Computed values

r2SCAN on r2SCAN+rVV10 geometries run on beta-Si3N4 (10-10) (clean surface), F atom (bonded to H, and to Si of the surface) of intact adsorbed HF, coverage 0.76 per nm² (remark: at best metastable, as a reacted form is lower; less sure, as electrons probably drifted into a level that the hole pulls down) finished: atoms-in-molecules (AIM) charge on F with the core vacancy present and its charge counted = -0.13 e, adsorbate Bader electron gain in the core-hole state (overstates charge transfer) = 0.24
r2SCAN molecular dynamics run on initially bare amorphous HfO2, with O replaced by 2 Cl at 7.5 per nm², recoil ejection of HfCl3 from the surface, kick along the outward normal to the group HfCl3 as a whole, which has 3 Hf-Cl bonds to the surface and whose Hf lies 1.39 Å below the highest atom, 1.19 nm² cell at 0 K, one trajectory after a recoil of 4.456 eV, the departing fragment being the kicked atoms with any ligands that hung on them, less any that have broken away (remark: a learned potential made the glass) finished: peak force opposing the fragment's departure = 1.31 eV/Å, rise of the departing fragment at the greatest force = 0.69 Å
r²SCAN run on an extra Li atom in amorphous Mo2C, relaxed from the largest voids, mean over sites (remark: a learned potential made the glass) finished: atoms-in-molecules (AIM) charge on Li at the saddle of the easiest diffusion jump = 0.80 e, atomic volume of Li from Bader analysis, saddle point of the easiest hop = 2.6 Å³, magnetic moment of Li at the saddle point of the lowest-barrier hop = 0 μB, shortest interatomic distance to Li at the saddle point of the minimum-barrier jump = 1.97 Å
ωB97M-V/SMD//B3LYP-D4 run on first activated complex formed as HF splits the germanium–oxygen bond of Ge(OH)3-OGe(OH)3 (a cluster mimicking GeO2) in aqueous solution, 1 further explicit water, etchant at 1 mol/L, associative path; at this point: Ge-F forms and H transfer finished: Ge–O(leaving group) Wiberg bond index = 0.69, IAO charge on the central Ge atom = 1.75 e, intrinsic atomic orbital (IAO) charge of the departing oxygen = -0.94 e, Wiberg bond index (WBI) for the incipient Ge–F bond = 0.20
PBEsol on HSE06 geometries run on rutile germanium(IV) oxide (space group #136), Y_Ge defect, charge +1, spin 1, about C2v symmetry, nucleus: Ge with 6 O at 1.88 to 1.92 Å, 4.3 Å from the atom with the most spin, mean of 4 alike (remark: not a gapped ground state in this method; the isotropic part lacks core polarization) finished: isotropic ⁷³Ge hyperfine constant = 0.94 MHz, ⁷³Ge axial hyperfine parameter b (defined by A∥ = a + 2b) = -0.02 MHz
r2SCAN+rVV10 run on monoclinic diarsenic tritelluride, Cd_As defect, on the 4i site with 6 Te neighbours at a mean 2.87 Å finished: dNN(Cd–Te) at q = -1 = 2.88 Å, displacement of Cd from the lattice site in charge state -1 = 0.19 Å
HSE06 run on cubic scandium sesquioxide (space group #206), B_O defect, with the pure elements as reservoirs (remark: an unsure finite-size correction; not checked against measurements) finished: defect formation energy E^f for a mid-gap Fermi level = 5.12 eV, thermodynamically stable charge state at EF = E_VBM + Eg/2 = 5 e, E_f(q = +5, EF = E_VBM) = -9.16 eV
LAK on r2SCAN geometries run on In-Zn-O in the amorphous phase (In:Zn at. ratio 5:1), In atom (neighbours O at 2.12, 2.17, 2.18, 2.26 and 2.31 Å; H at 1.94 Å; nearest metal Zn at 3.22 Å; 1.94 Å from the defect) at interstitial H (charge -1; as H on metal; nearest metals In at 1.9 Å, In at 2.0 Å, In at 2.9 Å, In at 3.1 Å and In at 3.3 Å) (remark: such values missed their lab check, which had only other elements; a learned potential made the glass; usually not the lowest form at this charge; includes a lasting rearrangement of the glass) finished: indium-115 quadrupolar coupling C_Q = 176 MHz, EFG asymmetry parameter η = 0.55
HSE06 + transition-state theory with a kT/h prefactor run on V_O near the SiO2/Si(001) interface, 0.0 Å into the Si from interface 1, total charge 0, reaction: among the atoms of Si-Si + HCl, a step that breaks Si-Si and Cl-H and forms Si-H, Si-H and Si-Cl (remark: one path at one site in one model; a more direct path may be much lower; not checked against measurements) finished: log10 of the ZPE-corrected forward rate constant in s⁻¹ at 125 °C = -1.0, log10 of the ZPE-corrected forward rate constant in s⁻¹ at 400 °C = 4.9, zero-point-corrected log10 of the reverse reaction rate in s⁻¹ at 125 °C = 7.0, zero-point-corrected log10 of the reverse reaction rate in s⁻¹ at 400 °C = 9.6
r2SCAN+rVV10 run on wurtzite-structure GaN containing 8.33 at.% beryllium and 8.33 at.% hafnium relative to total cations, stress-free, one quasi-random Ga40Be4Hf4N48 cell, lowest unconstrained path found for polarization reversal in 48 formula units finished: volume per cation at the transition state = 23.11 Å³, c/a ratio at the transition state = 1.627, calculated Eg (at the transition state) = 2.16 eV
r²SCAN run on Si (space group Fd-3m), ordered alloy with Te on 1 of 16 Si sites, neutral Si15Te cell of symmetry R3m, in tension along [111], other stresses relaxed (remark: the cell distorts with no load, and only one orientation of that was followed; a metastable form, as the cell has a lower one with no load) finished: ε_trans along [1-10] at ε_axial = +15% = -1.9 %, ε_trans along [1-10] at ε_axial = +16.2% = -1.9 %, ε_trans along [1-10] at ε_axial = +16.9% = -1.9 %, ε_trans along [1-10] at ε_axial = +17.2% = -1.9 %, ε_trans along [1-10] at ε_axial = +17.5% = -1.8 %
rev-vdW-DF2 run on the reaction SiH3N(CH3)2* → SiH2N(CH3)2* + H* on Si-terminated Mo3Si(110) precovered with 8.9 Cl per nm², 1.35 nm² cell (remark: the layer rearranges into a higher form than its reference, and a lower one may exist) finished: r(Si···H) of the scissile bond in the transition structure = 2.44 Å, magnitude of the imaginary frequency at the transition state in the rigid-slab approximation = 516 cm-1, net charge on the adsorbate at the saddle point (Bader partitioning) = -0.23 e, zero-point energy contribution to the forward activation barrier = -0.04 eV
HSE06 run on rhombohedral diantimony tritelluride, Cr_i defect (remark: an unsure finite-size correction; a lower state may be missing; spin-orbit coupling matters here, and is left out; less sure for a partly filled d or f shell; a charge may not be stable; this method missed its lab check) finished: trap level Et − Ev (2+/+) = 0.17 eV
HSE06 run on cubic yttrium sesquioxide, F_O defect, net spin 0 μB at charge +1 and 1 μB at charge 0 (remark: the host also self-traps holes; such values missed their lab check) finished: emission FWHM at 0 K for hole capture in charge state 0 = 0.56 eV
r²SCAN run on TaN (tantalum(III) nitride) (space group #187), Cu interstitial migration (remark: not checked against measurements; a lower path may be missing) finished: Em in the (001) plane = 4.01 eV, upper bound on the migration barrier for three-dimensional diffusion = 5.02 eV
harmonic transition-state theory on RPBE//rev-vdW-DF2 run on SiH2I2* → SiH2I* + I* on Si-terminated CoSi2(111) with 4.0 Cp nm⁻² preadsorbed, 1.49 nm² cell (remark: the layer has a lower arrangement that the search missed; a lower path may have been missed; no saddle, and the path may rise further; the reactant is unbound in this method, so this means little) finished: base-10 logarithm of the forward reaction rate constant in s⁻¹ at 200 °C = -8.5, base-10 logarithm of the forward reaction rate constant in s⁻¹ at 300 °C = -4.8, base-10 logarithm of the forward reaction rate constant in s⁻¹ at 400 °C = -2.1
RPBE on r2SCAN geometries run on pristine Cu(111), one impact of a neutral 25 eV Xe atom, incident along the normal, on a line that passes 0.71 Å from Cu at the top and 1.90 Å from Cu at the top, slab at 0 K, at the moment of the greatest force on the projectile (remark: not checked against measurements; one trajectory, not a mean) finished: potential energy relative to the slab at rest and the projectile at infinity = 10.29 eV
r2SCAN+rVV10 run on a-HfSiO4, reaction Si-O + H2S → Si-SH + H-O of one molecule with one Si-O bond, at one 1.61 Å bond picked for a low transition state and for a low product, with the attacked Si bonded to 4 O, and the leaving O to 1 Si and 1 Hf at an angle of 137° to the bond (remark: this method missed its lab check on reaction energies; a learned potential made the glass; other bonds change too; the search is unsure in glasses with a metal; the attacked bond doesn't fully break) finished: free energy change of the reaction at 25 °C with every gaseous species at 1 bar = 0.43 eV, free energy change of the reaction at 400 °C with every gaseous species at 1 bar = 1.04 eV, free energy change of the reaction at 900 °C with every gaseous species at 1 bar = 1.80 eV
r²SCAN run on (Zn, Hf)-codoped Al0.67Sc0.33N in the rocksalt structure (8.33% and 8.33% of cation sites, respectively), stress-free, one quasi-random Al24Sc16Hf4Zn4N48 cell (remark: the same calculation in r2SCAN+rVV10 missed its lab check) finished: energy difference from the wurtzite phase, E − E_wurtzite = 97.3 meV per formula unit
r²SCAN run on substitutional C on an O site with added H near the amorphous HfO2/amorphous InGa3Zn2O8 interface, 1.9 Å into the amorphous InGa3Zn2O8 from interface 1 (remark: one site in one model; one charge is only metastable; the passivant doesn't stay bonded at the defect; includes a wider rearrangement of the stack; its depth differs with its charge; the same calculation in HSE06 missed its lab check) finished: thermodynamic charge-state transition energy (+5/+4) measured from the valence band top of amorphous InGa3Zn2O8 = 3.63 eV
r²SCAN run on amorphous In-Ga oxide (In:Ga = 1:5), O atom (neighbours Ga at 1.86 Å (which has 4 O), Ga at 1.89 Å (3 O), In at 2.13 Å (6 O); 2.42 Å from the defect) at an O vacancy holding one H (charge -1; as H on metal; the missing O was bonded to 1 In and 2 Ga; nearest metals Ga at 1.4 Å, Ga at 1.6 Å, In at 2.4 Å, Ga at 2.9 Å and Ga at 3.4 Å) (remark: not checked against measurements; a learned potential made the glass; metals trap two of the electrons, and in HSE06 such forms are almost never as stable as charge +1; without the cell's charged background, about 0.2 eV higher per unit of positive charge; with the core hole its sign may differ) finished: initial-state chemical shift of the O 1s binding energy from its mean in the defect-free film = -0.63 eV, defect-induced initial-state shift in the O 1s binding energy of the same atom = -0.34 eV
PBEsol ΔSCF on r2SCAN+rVV10 geometries run on bare Ge(100), with buckled dimers (p(2×2)), Cl atom (bonded to Ge of the surface) of the adsorbed product of the step ZrCl4 → ZrCl3* + Cl*, coverage 0.78 per nm² (remark: not checked against measurements; the product may have lower forms) finished: chemical shift ΔEb of the chlorine 2p3/2 binding energy relative to chlorine bonded to zirconium in ZrCl4 vapour = -2.99 eV
TASK on r2SCAN geometries run on Re-substituted InGaZnO4 (R3m, 11.1% of the Zn sublattice, 1.4×10²¹ cm⁻³), crystal with Ga and Zn in separate layers, periodic array of neutral dopants, at the undoped r2SCAN lattice, site symmetry 1, no spin-orbit coupling (remark: not checked against measurements; another form is close in energy, and other methods may prefer it) finished: calculated mean energy of the lowest majority-spin impurity band in the gap above the valence band edge = 0.93 eV, calculated bottom of the lowest majority-spin impurity band in the gap, above the valence band edge = 0.91 eV, calculated top of the lowest majority-spin impurity-derived gap band above Ev = 0.94 eV, filling of the lowest majority-spin dopant-induced band inside the gap = 100 %, Re contribution to the lowest impurity band within the band gap, majority-spin channel = 68 %, localisation on the atoms neighbouring Re of the lowest majority-spin in-gap impurity band = 18 %
rev-vdW-DF2//r2SCAN+rVV10 run on H-covered Ge(001)-2×1, with its top layer of Si, reaction H* + H* → H2(g) (recombinative desorption) at neighbouring atoms of two dimers in one row (Si-H and Si-H), 2.56 nm² cell (remark: r2SCAN+rVV10 missed its lab check on barriers) finished: activation energy = 2.06 eV, backward barrier from the adsorbed products = -0.05 eV, effective energy barrier including the desorption step (largest climb from any state to any later state) = 2.17 eV